DFT results

Q: What does r2SCAN give for intermetallic CaCuSn4 (No. 63)?
A: The CIELAB lightness L* is 88, the redness (a*) is -2, the b* coordinate in CIELAB colour space is 4 and the metric chroma C*ab is 4.

Task: estimate the r2SCAN result for Y8Ru3Pt2 (Cmmm).
Answer: CIELAB lightness L* 77, redness (a*) -2, b* coordinate in CIELAB colour space 2 and metric chroma C*ab 3

Q: What does r2SCAN give for intermetallic CaNi4Al8 (No. 139)?
A: The CIELAB lightness L* is 74, the redness (a*) is 1, the b* coordinate in CIELAB colour space is -8 and the metric chroma C*ab is 8.

Q: What does r2SCAN give for intermetallic Sc3Zn8 (No. 71)?
A: The CIELAB lightness L* is 74, the redness (a*) is 7, the b* coordinate in CIELAB colour space is -1 and the metric chroma C*ab is 7.

Q: What does r2SCAN give for intermetallic BaNi2Al5 (No. 71)?
A: The CIELAB lightness L* is 75, the redness (a*) is -3, the b* coordinate in CIELAB colour space is 2 and the metric chroma C*ab is 3.

Q: What does r2SCAN give for intermetallic Pd4Pt5Sn4 (No. 87)?
A: The CIELAB lightness L* is 78, the redness (a*) is 2, the b* coordinate in CIELAB colour space is 3 and the metric chroma C*ab is 4.

Q: What does r2SCAN give for palladium zinc silicide (Pd4Zn3Si) (No. 139)?
A: The CIELAB lightness L* is 78, the redness (a*) is 8, the b* coordinate in CIELAB colour space is 21 and the metric chroma C*ab is 22.

Q: What does r2SCAN give for LaPd4Si12 (Im-3)?
A: The CIELAB lightness L* is 78, the redness (a*) is 2, the b* coordinate in CIELAB colour space is -3 and the metric chroma C*ab is 4.